Simulation summary

compound & symmetry & method & result \\
\hline
CaIn₂GaSn & Cmcm & r²SCAN & shortest In–In bond length 2.95 Å; nearest-neighbour In–Sn distance 3.14 Å; nearest-neighbour Ca–Ga distance 3.20 Å \\
Pb(H₂SO₄)(HSO₄)₂ & P1̄ & r2SCAN+rVV10 & nearest-neighbour H–O distance 1.00 Å; nearest-neighbour S–O distance 1.43 Å; nearest-neighbour Pb–O distance 2.49 Å \\
BaCu₂SnSe₃S & P1 & r2SCAN+rVV10 & nearest-neighbour Cu–S distance 2.21 Å; nearest-neighbour Cu–Se distance 2.34 Å; nearest-neighbour Sn–S distance 2.46 Å; nearest-neighbour Ba–Se distance 3.32 Å \\
Cu2PtGa & F-43m & r²SCAN & shortest Cu–Cu bond length 2.58 Å; nearest-neighbour Cu–Ga distance 2.58 Å; nearest-neighbour Cu–Pt distance 2.58 Å \\
CaMg₁₂Zn₅ & Immm & r²SCAN & shortest Zn–Zn bond length 2.48 Å; nearest-neighbour Mg–Zn distance 2.74 Å; nearest-neighbour Ca–Mg distance 3.18 Å \\
Ba₆Rh₂Au & P3̄1m & r²SCAN & nearest-neighbour Ba–Rh distance 3.06 Å; nearest-neighbour Ba–Au distance 3.38 Å \\
CsHgPdF₅ & Imma & r²SCAN & nearest-neighbour Pd–F distance 1.97 Å; nearest-neighbour Hg–F distance 2.25 Å; nearest-neighbour Cs–F distance 3.07 Å \\
niobium(IV) telluride & P6̄m2 & r2SCAN+rVV10 & nearest-neighbour Nb–Te distance 2.80 Å \\
C20H14F4O4 & P-1 & r2SCAN+rVV10 & nearest-neighbour C–H distance 1.08 Å; nearest-neighbour C–O distance 1.22 Å; shortest C–C bond length 1.35 Å; nearest-neighbour C–F distance 1.35 Å \\
LiCoF₆ & P1̄ & r2SCAN+U & nearest-neighbour Co–F distance 1.74 Å; nearest-neighbour Li–F distance 2.00 Å \\
ordered RhSb₀.₇₅As₀.₂₅ & Pm & r²SCAN & nearest-neighbour Rh–As distance 2.43 Å; nearest-neighbour Rh–Sb distance 2.58 Å \\
La₃Ti₂O₇ & Fmmm & r2SCAN+U & nearest-neighbour Ti–O distance 1.98 Å; nearest-neighbour La–O distance 2.32 Å \\
MnRhZn & Cm & r²SCAN & nearest-neighbour Mn–Rh distance 2.60 Å; nearest-neighbour Mn–Zn distance 2.63 Å \\
RbCeZnS₃ & Cmcm & r2SCAN+rVV10 & nearest-neighbour Zn–S distance 2.30 Å; nearest-neighbour Ce–S distance 2.84 Å; nearest-neighbour Rb–S distance 3.36 Å \\
La2Al3Sn3 & Pmmm & r²SCAN & shortest Al–Al bond length 3.09 Å; nearest-neighbour Al–Sn distance 3.09 Å; shortest Sn–Sn bond length 3.24 Å; nearest-neighbour La–Al distance 3.25 Å \\
C₄H₂Cl₂N₂ & P2₁/c & r2SCAN+rVV10 & nearest-neighbour C–H distance 1.08 Å; nearest-neighbour C–N distance 1.32 Å; nearest-neighbour C–Cl distance 1.73 Å \\
Ba2EuIrO6 & C2/m & r²SCAN & nearest-neighbour Ir–O distance 1.95 Å; nearest-neighbour Eu–O distance 2.27 Å; nearest-neighbour Ba–O distance 2.88 Å \\
ordered PbBr₀.₅Cl₁.₅ & P3m1 & r2SCAN+rVV10 & nearest-neighbour Pb–Cl distance 2.90 Å; nearest-neighbour Pb–Br distance 3.04 Å \\
lanthanum scandium gallium garnet & Ia3̄d & r²SCAN & nearest-neighbour Ga–O distance 1.86 Å; nearest-neighbour Sc–O distance 2.12 Å; nearest-neighbour La–O distance 2.47 Å \\
Sr₆Mg₇ & R3̄m & r²SCAN & shortest Mg–Mg bond length 3.25 Å; nearest-neighbour Sr–Mg distance 3.65 Å; shortest Sr–Sr bond length 3.70 Å \\
GdDyCu2O4 & P-3m1 & r²SCAN & nearest-neighbour Cu–O distance 1.81 Å; nearest-neighbour Dy–O distance 2.29 Å; nearest-neighbour Gd–O distance 2.31 Å \\
Na6Mn3Br14 & P3 & r2SCAN+U+rVV10 & nearest-neighbour Mn–Br distance 2.48 Å; nearest-neighbour Na–Br distance 2.83 Å \\
NaPbVCl₆ & P312 & r2SCAN+U+rVV10 & nearest-neighbour V–Cl distance 2.40 Å; nearest-neighbour Na–Cl distance 2.70 Å; nearest-neighbour Pb–Cl distance 2.89 Å \\
K₃InV₂O₈ & P3̄m1 & r²SCAN & nearest-neighbour V–O distance 1.64 Å; nearest-neighbour In–O distance 2.15 Å; nearest-neighbour K–O distance 2.56 Å \\